First-principles data

When NdTaO4 (C2/c) is measured, the linear thermal expansion coefficient is 9.87 10⁻⁶/K (fergusonite, dilatometry). With r2SCAN, quasi-harmonic to first order, we obtain for NdTaO4 (C2/c) a mean linear thermal expansion at 300 K by r2SCAN of 9.0 10⁻⁶/K, a mean linear thermal expansion from 300 to 1000 K by r2SCAN of 10.0 10⁻⁶/K, a mean Grüneisen parameter at 300 K by r2SCAN of 1.58 and a thermal pressure coefficient at 300 K by r2SCAN of 3.78 MPa/K.

With r2SCAN with independent particles and HSE06's gap, we obtain for AuYBaTe3 (Cmcm, orthorhombic) (gap: HSE06, wavelength: 589, thickness: 500) a spread of the onset of absorption between polarisations of 0.63 eV, an absorption coefficient at 589 nm of 3.27 per μm, a limiting solar efficiency of a film 500 nm thick of 18.4 % and an electronic permittivity by independent particles of 8.61.

Calculations on RbClO3 (R3m, rhombohedral) with at 0 K, r2SCAN yield a largest clamped Pockels coefficient r of 1.46 pm/V, a largest clamped n³r over the permittivity along the field of 1.03 pm/V and a clamped n³r in the best direction of 5.6 pm/V.

With r2SCAN+rVV10, we obtain for SnCr2S4 (P2/m, monoclinic) a density of 4.16 g/cm³, an energy above competing phases of 65 meV/atom, a cohesive energy of 4.16 eV/atom and a states at Fermi level of 0.05 per eV per atom.

Calculations on FeTbC2 (Amm2, orthorhombic) with DFT-r2SCAN yield a bulk modulus of 156 GPa.

In experiments on SnO2 (P42/mnm), the thermal conductivity is 30.4 W/(m K) (328 K). With Boltzmann equation in r2SCAN, we obtain for rutile SnO2 (P42/mnm, tetragonal) (temperature: 300) a mean lattice thermal conductivity at 300 K by the Boltzmann equation in r2SCAN of 46.11 W/(m K).

In experiments on MoMgO4 (C2/m), the formation enthalpy is -1400.1 kJ/mol (298 K). With DFT-HSE06, we obtain for wolframite-type MoMgO4 a formation energy of -2.28 eV/atom.

With r2SCAN+rVV10, we obtain for Tl4I4O3 (Cm, monoclinic) a magnetic moment of 0.00 μB/atom.

With DFT-PBEsol, we obtain for PtBa3N (Cmcm, orthorhombic) a formation energy of -0.52 eV/atom.

With DFT-r2SCAN, we obtain for CaPt2Be2 (I4/mmm) a volume of 15.7 Å³/atom.

Calculations on LiAlTe2O6 (P3m1, trigonal) with DFT-PBEsol yield a formation energy of -1.73 eV/atom.

With r2SCAN, of the electrons alone, at long wavelengths, we obtain for Ba2OTe (P4/nmm, tetragonal) a refractive index of 2.200 and a birefringence of 0.074.